GaTi$_{2}$C MAX phase, vanadium substituting for Ga, 1-in-8 replacement by DFT-HSE06 (remark: doubtful: it includes the strain energy of another functional's geometry) => substitution energy 1.82 eV
Al$_{2}$Ga$_{2}$BAs$_{5}$ (R3m, no. 160), $\mathrm{Ge_{Al}}$ (site 2 of 2), 1-in-8 replacement by PET-OMAD-S (machine-learned potential) => substitution energy 1.08 eV
TaYN$_{2}$ (R-3m, no. 166), $\mathrm{O_{N}}$, 1-in-14 replacement by SOGGA11 => substitution energy -0.82 eV
4Hb-tantalum disulfide (P6$_{3}$/mmc, no. 194), $\mathrm{Au_{Ta}}$ (site 1 of 2), 1-in-12 replacement by r2SCAN+D3(BJ) => substitution energy 4.89 eV
ScSbO$_{4}$ (I4$_{1}$md, no. 109), $\mathrm{Ge_{Sb}}$, 1-in-4 replacement by vdW-DF-cx (remark: doubtful: it includes the strain energy of another functional's geometry) => substitution energy 0.74 eV
Pb4Sn2STe5 (P3m1), I substituting for Te (site 3 of 5), 1 in 20 by DFT-HSE06 (remark: doubtful: it includes the strain energy of another functional's geometry) => substitution energy 0.36 eV
NbCuAl2 (P4/mmm), Co substituting for Cu, 1 in 8 by DFT-HSE06 (remark: doubtful: it includes the strain energy of another functional's geometry) => substitution energy 0.06 eV
MAX-phase GaTi$_{2}$N, $\mathrm{Pb_{Ti}}$, 1-in-16 replacement by SG4 (remark: doubtful: it includes the strain energy of another functional's geometry) => substitution energy 5.28 eV
In4Ga3As3Sb4 (P1), Zn substituting for In (site 1 of 4), 1 in 8 by DFT (LDA) (remark: doubtful: it includes the strain energy of another functional's geometry) => substitution energy 0.28 eV
TiCrAgS$_{4}$ (I2$_{1}$2$_{1}$2$_{1}$, no. 24), $\mathrm{As_{S}}$ (next to 1 Ag, 2 Cr and 1 Ti), 1-in-16 replacement by DFT (LDA) (remark: doubtful: it includes the strain energy of another functional's geometry) => substitution energy 1.99 eV
BiAuRb$_{2}$ (Cmcm, no. 63), $\mathrm{Pt_{Au}}$, 1-in-8 replacement by r2SCAN+rVV10 => substitution energy 0.85 eV
Nb$_{5}$Ta$_{3}$P$_{8}$ (Amm2, no. 38), $\mathrm{Mo_{Nb}}$ (site 3 of 4), 1-in-10 replacement by DFT-PBEsol => substitution energy 0.69 eV